Within DFT-PBE, a two-dimensional crystal of BiSnSbTe₄ (uniaxial strain of +3% in the sheet plane, transverse to the shortest primitive vector) is found to have an ionization energy of 5.06 eV. A two-dimensional crystal of SnPbO₂ (uniaxial ε = -0.75% along the shortest lattice translation) was studied in DFT-r2SCAN (remark: doubtful), where its ionization energy equals 6.05 eV.